First-principles data

* cluster of 3 cobalt atoms on hydroxylated monoclinic HfO2(-111) with terminal and bridging OH densities of 2.3 and 2.3 per nm², most stable isomer lying flat on the surface: r2SCAN+rVV10 minimum intra-cluster Co-Co bond length 2.20 Å, nearest-neighbour distance to surface O 1.93 Å, Q_Bader of the cluster 0.40 e, net spin magnetization of the cluster by Hirshfeld partitioning 5.4 μ_B, cluster adhesion energy referenced to the unrelaxed gas-phase cluster in its supported shape (positive means bound) 4.40 eV
* a 6-atom Co cluster on bare α-MoO3(010), lowest heaped or upright form: r2SCAN+rVV10 (remark: may include a change of the surface itself; an atom lies within the surface) minimum intra-cluster Co-Co bond length 2.37 Å, nearest-neighbour distance to surface O 1.82 Å, Q_Bader of the cluster 4.50 e, net spin magnetization of the cluster by Hirshfeld partitioning 11.0 μ_B, cluster adhesion energy referenced to the unrelaxed gas-phase cluster in its supported shape (positive means bound) 11.84 eV